## Al1 V1 W2 [Ama2, No. 40]
r2SCAN results
field gradient Vzz (V): -0.99 ×10²¹ V/m²
field gradient's asymmetry (V): 0.44
quadrupole coupling size (V): 1.25 MHz
highest NQR line (V): 0.263 MHz
field gradient Vzz (Al): -0.49 ×10²¹ V/m²
field gradient's asymmetry (Al): 0.90

## Gd4 Po3 S4 [C2/m, No. 12]
r2SCAN+rVV10 results
energy of formation: -1.87 eV per atom

## Nb3P [I-4]
r2SCAN results
resistivity times mean free path along worst axis: 32.5 ×10⁻¹⁶ Ω m²

## C9H8Cl3NO2 [P-1, No. 2]
r2SCAN+rVV10 results
energy above hull: 244 meV/atom
cohesive energy: 4.75 eV/atom
density: 1.75 g/cm³